Computed values

* diamond (C), substitutional Er impurity, in the q = +1 charge state: r2SCAN meta-GGA (remark: rough, as its electronic state depends on the k-points; its structure depends on the supercell's size) on-site IFC of Er (softest axis) 21.7 eV/Å², middle eigenvalue of the on-site force-constant matrix of Er 40.0 eV/Å², on-site IFC of Er (stiffest axis) 73.8 eV/Å²